First-principles data

ordered In₀.₃₇₅Ga₀.₆₂₅As (Pm, monoclinic), neutral Ga antisite on the In site (site 3 of 3), 32-atom cell; DFT-HSE06; computed largest energy gap near the Fermi level: 0.700 eV; computed highest occupied to lowest unoccupied eigenvalue gap: 0.700 eV
In₄Ga₂PAs₅ (Pm, monoclinic), neutral In antisite on the Ga site (site 1 of 2), 24-atom cell, from the pure elements; DFT-PBEsol; defect formation enthalpy ΔHf: 0.24 eV
OsHBrCl₅ (Cm, monoclinic); HSE06+D3; computed electronic band gap: 1.92 eV
Zr₇In (Fm3̄m, cubic), neutral vacancy on the Zr sublattice (next to 12 Zr), 32-atom cell; DFT-PBEsol; N(E) within ~0.4 eV of EF: 1.353 states/eV per atom
ordered In₀.₄Al₀.₆P (C2, monoclinic), (100) surface plane, 17.8 Å film; HSEsol; electron affinity: 3.39 eV
SrMg₃C₈ (Cm, monoclinic); RPA@r²SCAN (remark: doubtful: the cell and its end members may not have kept one structure); E_mix (ref. MgC₂ and SrC₂, both C2/m): 60.42 meV/atom
zinc telluride (R3̄m, rhombohedral); mTASK; directionally averaged hole effective mass (harmonic mean): 0.412 m_e; vs experimental value: ZnTe (zincblende, F-43m): hole mass 0.6 m_e
Al₅AsTe₃Se (Imm2, orthorhombic); PET-OMAD-S (machine-learned potential); elastic Debye temperature θD: 264.1 K
NbRhAl₂, (110) film, about 8 Å thick (on the ordered crystal's own axes); DFT-r2SCAN; N(E) within ~0.2 eV of EF: 0.601 states/eV per atom
Sr₂AgZn (Amm2, orthorhombic), (010) surface plane, 4.5 Å film; optB88-vdW (remark: doubtful: it includes the strain energy of another functional's geometry); surface energy: 0.84 J/m2
Sr₅Ge₃ (I4/mcm, tetragonal), substitutional As impurity at the Ge site (9-fold site), 1 in 12; DFT-r2SCAN; substitution energy: -1.34 eV
Zr₂AsN (P4/mmm, tetragonal); PET-OMat-S (machine-learned potential); volume: 16.6 A^3/atom
CaAsSe3 (P1), S substituting for As (site 1 of 2), 1 in 6; DFT-PBEsol; substitution energy: 0.93 eV
In₄Al₃PAs₆ (R3m, rhombohedral), substitutional Ti impurity at the In site (site 1 of 4), 1 in 12; r²SCAN+rVV10; substitution energy: 0.09 eV
RhNi₂Al₃ (P4/mmm, tetragonal); DFT-PBEsol; N(E) within ~0.4 eV of EF: 0.417 states/eV per atom
La₆CuSe₅ (C2/m, monoclinic); DFT-r2SCAN; enthalpy of formation: -1.90 eV atom⁻¹
MnPt₂Ag (P4/mmm, tetragonal); DFT-PBEsol; N(E) within ~0.4 eV of EF: 0.688 states/eV per atom; largest local magnetic moment (spin contribution): 3.401 Bohr magnetons
FePtNi2 (I-4m2), (100) surface, 3.6 Å film; DFT-PBEsol; total magnetic moment per atom: 1.25 μ_B/atom
Ba₄Nb₂O₉ (P6₃/m, hexagonal), substitutional Sn impurity at the Nb site, 1 in 4; DFT-PBEsol; total spin magnetic moment of the cell: 1 Bohr magnetons; largest local magnetic moment (spin contribution): 0.182 Bohr magnetons
Sr₇Au₃ (P6₃mc, hexagonal), neutral vacancy on the Sr sublattice (site 3 of 3), 40-atom cell; DFT-HSE06; N(E) within ~0.4 eV of EF: 0.634 states/eV per atom
IrSnSe (P2₁/c, monoclinic); DFT-PBEsol; electron effective mass: 2.74 m_e
TiWCoPt (Pmmm, orthorhombic); DFT-PBEsol; N(E) within ~0.4 eV of EF: 0.874 states/eV per atom
In₄Ga₄Te₇I (Imma, orthorhombic), far pair; DFT-PBEsol; shortest I–I distance: 6.218 Å
Zr4Sb2AsP (P-3m1), neutral As vacancy, 32-atom cell, from the pure elements; OFR2 (remark: doubtful: it includes the strain energy of another functional's geometry); defect formation enthalpy ΔHf: 4.54 eV
Co₂Sn₃ (P6₃/mmc, hexagonal); optB88-vdW (remark: doubtful: it includes the strain energy of another functional's geometry); enthalpy of formation: 0.11 eV atom⁻¹
Ti₅Ge₃ (P6₃/mcm, hexagonal), substitutional Ni impurity at the Ge site, 1 in 12; AM05 (remark: doubtful: it includes the strain energy of another functional's geometry); substitution energy: 1.61 eV
Sb₂SeTe₂ (P1̄, triclinic), neutral vacancy on the Te sublattice (site 1 of 3), 30-atom cell; rev-vdW-DF2; mean outward relaxation of the nearest neighbours around the defect: -0.162 Å; greatest distance moved by any host atom: 0.433 Å
Hf3S3Se2Te (Cm), sheet, 1 layer; r²SCAN-L; electron affinity: 4.79 eV
NbRuPt2 (P4/mmm), neutral Nb-on-Ru antisite, 32-atom cell, from the pure elements; DFT-PBEsol; defect formation enthalpy ΔHf: -0.03 eV
ZrTi3N4 (I4/mmm), O substituting for N (next to 4 Ti and 2 Zr), 1 in 16; DFT-r2SCAN; unit-cell parameter a: 4.350 Å; cell length c: 8.661 Å; ⟨d⟩ from the doped site to its 6 NNs: 2.266 Å; volume change per atom: 0.249 %
Rb₂NaP (P6₃/mmc, hexagonal), (101̄0) surface plane, 4.6 Å film; DFT-r2SCAN; ionization potential: 1.58 eV
Cu₂SnSSe₂ (Cmc2₁, orthorhombic); DFT-HSE06; computed smallest direct gap: 0.450 eV; directionally averaged hole effective mass (harmonic mean): 0.312 m_e